According to vdW-DF2, EtSH adsorbed on W(110), with half a layer of O in threefold hollows (2×1) (coverage 0.88 per nm², intact) (remark: at best metastable, as a reacted form is lower in r2SCAN+rVV10) has a shortest bond from adsorbate S to surface W of 2.75 Å.